Simulation summary

According to DD-RSH-CAM, a Ba-on-Mg substitution in ordered Mg₀.₂₅Zn₀.₇₅Se (space group P4̄3m, cubic) (an ordered alloy) (remark: this charge state isn't settled) has a minimum Ba–Se interatomic distance in charge state +1 of 2.97 Å, a Ba displacement from the ideal lattice site, charge state +1 of 0.50 Å, a minimum Ba–Se interatomic distance in charge state 0 of 2.97 Å and a Ba displacement from the ideal lattice site, charge state 0 of 0.09 Å.